Computed values

r²SCAN predicts that a neutral Sn interstitial in cubic BaSnO3 (space group Pm-3m) (35-atom cell, from the pure elements) (remark: doubtful: it includes the strain energy of another functional's geometry) has a defect formation energy of 10.45 eV.